Calculations on S on N's site with added H near the interface of Si3N4 on the polar faces of GaN (3.9 Å into the GaN from its (0001) gallium-face interface with Si3N4 (interface 1)) with HISS (remark: one site in one model; a metastable level in HSE06; the same calculation in HSE06 missed its lab check) yield a (+2/+1) charge transition level above the VBM of GaN of 3.73 eV and a (+1/0) charge transition level above the VBM of GaN of 2.52 eV. With HSE06 hybrid DFT, we obtain for Al2SiO5/GaN(0001) interface with a nearby nitrogen vacancy (depth 3.5 Å in GaN, interface 2 = N-polar (000-1) GaN meeting Al2SiO5, 4 Ga nearest neighbours) (remark: one site in one model; a metastable level; this method missed its lab check) a (0/-1) charge transition level above the VBM of GaN of 3.12 eV, a CTL (0/-1) depth below the GaN CBM of 0.09 eV, an Et − Ev (0/-1), a-Al2SiO5 of 4.07 eV and a depth of the (0/-1) defect level below the conduction band edge of amorphous Al2SiO5 of 1.65 eV. Calculations on a near-interface interstitial H atom in the SiO2-on-GaN(1-100) stack (1.3 Å into GaN from interface 2, bonded to 1 N in charge state +1 and to 3 Ga in charge state -1) with HSE06 hybrid DFT (remark: one site in one model; a metastable level; the H stays a proton, with its electrons on the stack's own atoms; this method missed its lab check) yield a (+1/0) charge transition level above the VBM of GaN of 3.11 eV, a CTL (+1/0) depth below the GaN CBM of 0.10 eV, an Et − Ev (+1/0), a-SiO2 of 4.38 eV and a depth of the (+1/0) defect level below the conduction band edge of amorphous SiO2 of 3.09 eV. Calculations on interstitial hydrogen close to the interface between pseudomorphic Al0.5Ga0.5N and GaN(0001) (depth 2.7 Å in GaN from interface 1 between Ga-face (0001) GaN and Al0.5Ga0.5N, coordinated by 1 N at q = +1, by 3 Ga at q = -1) with HSE06 hybrid DFT (remark: one site in one model; one charge is only metastable; its depth differs with its charge; this method missed its lab check) yield a (+1/0) charge transition level above the VBM of GaN of 3.78 eV, a CTL (+1/0) depth below the GaN CBM of -0.57 eV, a (+1/0) charge transition level above the VBM of Al0.5Ga0.5N of 4.18 eV and a CTL (+1/0) depth below the Al0.5Ga0.5N CBM of -0.04 eV. With HSE06 hybrid DFT, we obtain for Mg on Ga's site near the interface of Al2O3 on GaN(0001) (3.5 Å into the GaN from interface 1, the Ga face, (0001), of GaN against Al2O3) (remark: one site in one model; involves a charge at which the stack's own anions bond to each other; this method missed its lab check) a (+1/-1) charge transition level above the VBM of GaN of 0.45 eV. With HISS, we obtain for an N vacancy with added 2 H near the interface of pseudomorphic Al0.25Ga0.75N on GaN(0001) (1.6 Å into the GaN from its (0001) gallium-face interface with Al0.25Ga0.75N (interface 1)) (remark: one site in one model; a metastable level in HSE06; its depth differs with its charge; the same calculation in HSE06 missed its lab check) a (+2/+1) charge transition level above the VBM of GaN of 0.13 eV.